Simulation summary

defect chalcopyrite zinc thiogallate, N_S, substituted fraction x = 1/20 by PBEsol → net spin magnetization integrated over the cell 1 μ_B, max. atomic spin moment ms 0.486 μ_B
Mg2CdZnO4 (space group Pmm2), B substituting for Zn, 1 in 4 by PBEsol+D3(BJ) (remark: doubtful) → net spin magnetization integrated over the cell 0.342 μ_B, max. atomic spin moment ms 0.042 μ_B
In3Ga3As5Sb (space group P3m1), neutral Ga vacancy (site 2 of 3), 36-atom cell by PBEsol (remark: doubtful: the moment doesn't fit the electron count, so bands are partly filled on this k-mesh) → net spin magnetization integrated over the cell 0.704 μ_B, max. atomic spin moment ms 0.043 μ_B
Mn2TeSe (space group R-3m, no. 166), Vac_Se[0], supercell of 28 atoms by PBE → net spin magnetization integrated over the cell 0.023 μ_B, max. atomic spin moment ms 4.138 μ_B
Mg3PAs (space group Pmm2, no. 25), Vac_Mg[0] (site 1 of 3), supercell of 30 atoms by PBE+D3 (remark: doubtful: the moment doesn't fit the electron count, so bands are partly filled on this k-mesh) → net spin magnetization integrated over the cell 0.587 μ_B, max. atomic spin moment ms 0.106 μ_B
magnesium zinc oxide (MgZn3O4) (space group Pmm2, no. 25), N_O (next to 2 Mg and 2 Zn), doped with 25% nitrogen by WC (remark: doubtful: the moment doesn't fit the electron count, so bands are partly filled on this k-mesh) → net spin magnetization integrated over the cell 0.674 μ_B, max. atomic spin moment ms 0.296 μ_B
NaOH (space group Pbcm), neutral H vacancy, 24-atom cell by PBEsol → net spin magnetization integrated over the cell 1 μ_B, max. atomic spin moment ms 0.638 μ_B
HfZrSi2O8 (space group Cm), V substituting for Si (site 2 of 2), 25% V by r2SCAN+D3(BJ) → net spin magnetization integrated over the cell 1 μ_B, max. atomic spin moment ms 0.707 μ_B
pre-perovskite lead titanate, substitutional vanadium on the titanium site, doped with 12.5% vanadium by LDA → net spin magnetization integrated over the cell 1 μ_B, max. atomic spin moment ms 0.928 μ_B
SnSiO4 (space group I-4, no. 82), F_O, doped with 12.5% fluorine by RPBE → net spin magnetization integrated over the cell 1 μ_B, max. atomic spin moment ms 0.453 μ_B
cubic calcium fluoride, Vac_F[0], supercell of 24 atoms by WC (remark: doubtful) → net spin magnetization integrated over the cell 0.000 μ_B, max. atomic spin moment ms 0.000 μ_B
SbI3Cl8 (space group P-1, no. 2), Se_Cl (site 2 of 4), substituted fraction x = 1/24 by r2SCAN+D3(BJ) → net spin magnetization integrated over the cell 1 μ_B, max. atomic spin moment ms 0.417 μ_B
tungsten molybdenum sulfide (WMo3S8) (space group Pmm2, no. 25), Sc_Mo (site 2 of 3), substituted fraction x = 1/6 by r2SCAN+rVV10 (remark: doubtful: the moment doesn't fit the electron count, so bands are partly filled on this k-mesh) → net spin magnetization integrated over the cell 1.3 μ_B, max. atomic spin moment ms 0.297 μ_B
yttrium tantalum niobium oxide (Y2TaNbO8) (space group C2, no. 5), Vac_Y[0] (site 1 of 2), supercell of 24 atoms by r²SCAN → net spin magnetization integrated over the cell 3.001 μ_B, max. atomic spin moment ms 0.585 μ_B
ZrSi5N8 (space group I-4, no. 82), Vac_N[0] (next to 2 Si), supercell of 28 atoms by PBEsol → net spin magnetization integrated over the cell 1 μ_B, max. atomic spin moment ms 0.200 μ_B
barium strontium fluoride (BaSrF4) (space group Pmn2_1, no. 31), Vac_F[0] (next to 1 Ba and 2 Sr), supercell of 24 atoms by PBE → net spin magnetization integrated over the cell 1 μ_B, max. atomic spin moment ms 0.026 μ_B